Computed values

| formula | case | theory | remark | min E_seg vs. substitutional solute in bulk CuAl2 (E_seg < 0: segregation favored) [eV] |
|---|---|---|---|---|
| Ti_Al substitutional defect at the (101) symmetric [010]-tilt grain boundary in θ-CuAl2 | one solute atom per 0.92 nm² | PBEsol | not checked against measurements; a lower structure of the clean boundary exists | -0.09 |